Calculated properties

- Ag2CdGeSe3Te (space group Cm), V_Ge center: r2SCAN+rVV10 with HSE06 band edges (remark: further charges may be stable) number of unpaired electrons in the +2 charge state 0.00, number of unpaired electrons in the +1 charge state 1, number of unpaired electrons in the -1 charge state 1
- Ag2Ga2SeS3 (space group C2), Ga on Ag's site: r2SCAN with HSE06 band edges number of unpaired electrons in the +2 charge state 0.00, number of unpaired electrons in the +1 charge state 1, number of unpaired electrons in the 0 charge state 0.00
- Hf7O16Zr (space group P1), Cr_Hf center, crystallographic site 1a located at 0.53, 0.03, 0.56: r2SCAN with HSE06 band edges number of unpaired electrons in the -4 charge state 4
- As6O24SrZr4 (space group R-3), Li_Sr center: r2SCAN with HSE06 band edges number of unpaired electrons in the +2 charge state 1, number of unpaired electrons in the +1 charge state 0.00, number of unpaired electrons in the 0 charge state 1, number of unpaired electrons in the -1 charge state 0.00
- cubic O8Ti3Zn2, Ti_i center: r2SCAN with HSE06 band edges (remark: further charges may be stable) number of unpaired electrons in the +4 charge state 0.00, number of unpaired electrons in the +3 charge state 1, number of unpaired electrons in the +2 charge state 2, number of unpaired electrons in the +1 charge state 3
- As4Ga2SiZn (space group I-42m), Sn_Ga center: r2SCAN with HSE06 band edges number of unpaired electrons in the +1 charge state 0.00, number of unpaired electrons in the 0 charge state 1
- Cu2MgSiS4 (space group I-42m), Mn on Mg's site: r2SCAN with HSE06 band edges (remark: Its formation energy is below zero at every Fermi level, so either the crystal takes up this defect in bulk, or a competing phase that would limit it isn't listed) number of unpaired electrons in the 0 charge state 5, number of unpaired electrons in the -1 charge state 4
- AlO6SbSn (space group P-31c), V_Al center: r2SCAN with HSE06 band edges (remark: further charges may be stable) number of unpaired electrons in the +2 charge state 1, number of unpaired electrons in the +1 charge state 2, number of unpaired electrons in the 0 charge state 1, number of unpaired electrons in the -1 charge state 0.00, number of unpaired electrons in the -2 charge state 1, number of unpaired electrons in the -3 charge state 0.00